Simulation summary

Si (space group Fd$\bar{3}$m), Si-site Bi impurity at the Frank partial bounding an extrinsic stacking fault, Burgers vector 1/3⟨111⟩, line along ⟨110⟩, fault plane (111), core structure: 5/7 ring, with every atom fourfold, one defect per 15.4 Å of line
functional: HSE06 on r²SCAN geometries
remark: not checked against measurements
lowest-formation-energy charge state in the dislocation core, E$_F$ at midgap: 1 e
most stable charge state in the bulk with the Fermi level at mid-gap: 1 e
ε(+1/0) − E$_{VBM}$,bulk at the core: 0.72 eV

GaN (space group P63mc), Si on Ga's site at the threading mixed (a+c) dislocation, Burgers vector 1/3⟨11-23⟩, line along [0001], glide plane (1-100), lowest core structure found, one defect per 10.4 Å of line
functional: HSE06 on r²SCAN geometries
remark: not checked against measurements
lowest-formation-energy charge state in the dislocation core, E$_F$ at midgap: 1 e
most stable charge state in the bulk with the Fermi level at mid-gap: 1 e
ε(+1/-1) − E$_{VBM}$,bulk at the core: 2.48 eV

GaAs (space group F$\bar{4}$3m), O substituting for As at the As core of a 90° Shockley partial, Burgers vector 1/6⟨112⟩, line along ⟨110⟩, glide plane (111), core structure: glide set, with the double-period reconstruction, one defect per 16.0 Å of line
functional: HSE06 on r²SCAN geometries
remark: not checked against measurements
lowest-formation-energy charge state in the dislocation core, E$_F$ at midgap: -1 e
most stable charge state in the bulk with the Fermi level at mid-gap: 1 e
ε(+1/-1) − E$_{VBM}$ in the bulk: 0.96 eV

interstitial Sn impurity in hydrogenated silicon carbonitride dielectric (amorphous SiCN:H, [H] = 39 at.%), Fermi level in the centre of the gap
functional: r²SCAN+rVV10 on r²SCAN geometries
remark: not checked against measurements; the glass is a bond-switching model; no lower charge was tried
equilibrium charge state: 0.00 e

interstitial Cu in amorphous Al$_2$SiO$_5$, Fermi level in the centre of the gap
functional: DD-PBE0 on r²SCAN geometries
remark: not checked against measurements; a learned potential made the glass
equilibrium charge state: 1 e

interstitial Zn in organosilicate glass (SiCOH) with a methyl-to-Si ratio of 1, Fermi level in the centre of the gap
functional: r²SCAN+rVV10 on r²SCAN geometries
remark: not checked against measurements; the glass is a bond-switching model; no lower charge was tried
equilibrium charge state: 0.00 e

an extra Ru atom in amorphous Ta2O5, Fermi level at mid-gap
functional: PBEsol on r²SCAN geometries
remark: not checked against measurements; a learned potential made the glass
equilibrium charge state: 3 e

interstitial Cu atom in a-SiOₓ (x = 1.75), Fermi level in the centre of the gap
functional: r²SCAN+rVV10 on r²SCAN geometries
remark: not checked against measurements; the glass is a bond-switching model
equilibrium charge state: 1 e

interstitial Rh in amorphous Si$_3$N$_4$, Fermi level in the centre of the gap
functional: HSE06 on r²SCAN geometries
remark: not checked against measurements; a learned potential made the glass; no lower charge was tried; the guest binds to a flaw of the glass in some cells
equilibrium charge state: -1 e

interstitial Zn in Si-rich a-SiN:H (13 at.% H), Fermi level in the centre of the gap
functional: r²SCAN+rVV10 on r²SCAN geometries
remark: not checked against measurements; the glass is a bond-switching model; no lower charge was tried
equilibrium charge state: 0.00 e

interstitial Mg in amorphous In$_2$O$_3$, Fermi level in the centre of the gap
functional: HSE06 on r²SCAN geometries
remark: not checked against measurements; a learned potential made the glass
equilibrium charge state: 2 e

interstitial Mo in amorphous Nb$_2$O$_5$, Fermi level in the centre of the gap
functional: DD-PBE0 on r²SCAN geometries
remark: not checked against measurements; a learned potential made the glass
equilibrium charge state: 6 e

an extra La atom in amorphous ZrO2, Fermi level at mid-gap
functional: PBEsol on r²SCAN geometries
remark: not checked against measurements; a learned potential made the glass; this method may prefer other sites
equilibrium charge state: 3 e

a-C:H (36% H) containing one added Mo atom, Fermi level in the centre of the gap
functional: DFT-r2SCAN
remark: not checked against measurements; the glass is a bond-switching model; no lower charge was tried; an electronic state is unsure
equilibrium charge state: 0.00 e

single Sr impurity in carbon-doped silicon oxide (SiCOH) with 25% CH$_2$ bridging, Fermi level in the centre of the gap
functional: r²SCAN+rVV10 on r²SCAN geometries
remark: not checked against measurements; the glass is a bond-switching model
equilibrium charge state: 2 e

interstitial Ag in amorphous Na$_2$Si$_2$O$_5$, Fermi level in the centre of the gap
functional: DD-PBE0 on r²SCAN geometries
remark: not checked against measurements; a learned potential made the glass
equilibrium charge state: 1 e

interstitial Sr in amorphous Al$_2$O$_3$, Fermi level in the centre of the gap
functional: r²SCAN+rVV10 on r²SCAN geometries
remark: not checked against measurements; a learned potential made the glass
equilibrium charge state: 2 e

single Rb impurity in carbon-doped silicon oxide (SiCOH) with 25% CH$_2$ bridging, Fermi level in the centre of the gap
functional: DFT-r2SCAN
remark: not checked against measurements; the glass is a bond-switching model
equilibrium charge state: 1 e

an extra Ru atom in amorphous SiOCN with 11% H, Fermi level at mid-gap
functional: HSE06 on r²SCAN geometries
remark: not checked against measurements; the glass is a bond-switching model
equilibrium charge state: 0.00 e

interstitial K in amorphous TiSi$_2$O$_6$, Fermi level in the centre of the gap
functional: r²SCAN+rVV10 on r²SCAN geometries
remark: not checked against measurements; a learned potential made the glass
equilibrium charge state: 1 e

interstitial Co in amorphous HfO$_2$, Fermi level in the centre of the gap
functional: PBEsol on r²SCAN geometries
remark: not checked against measurements; a learned potential made the glass
equilibrium charge state: 2 e

single Ga impurity atom in fluorosilicate glass (FSG) (SiOF) with 7% F, Fermi level in the centre of the gap
functional: PBEsol on r²SCAN geometries
remark: not checked against measurements; the glass is a bond-switching model
equilibrium charge state: 1 e

an extra Ca atom in amorphous SiOₓ with x = 1.5, Fermi level at mid-gap
functional: DFT-r2SCAN
remark: not checked against measurements; the glass is a bond-switching model
equilibrium charge state: 1 e

extra molybdenum atom in phosphosilicate glass with a 1:8 P-to-Si ratio, Fermi level in the centre of the gap
functional: HSE06 on r²SCAN geometries
remark: not checked against measurements; the glass is a bond-switching model; no lower charge was tried
equilibrium charge state: 0.00 e